Sc_Hf near the a-HfO2/a-SiO2 interface, 0.0 Å into the amorphous HfO2 from interface 2, at a site bonded to 7 O | DFT-HSE06 (remark: one site in one model; the glass itself may hold the carrier; involves a charge at which the stack's own anions bond to each other; this method missed its lab check) | defect level (+1/-1) above E_V of a-HfO2: 0.72 eV | trap depth below the conduction band of amorphous HfO2, +1/-1 transition: 4.84 eV | defect level (+1/-1) above E_V of a-SiO2: 1.18 eV | trap depth below the conduction band of amorphous SiO2, +1/-1 transition: 6.29 eV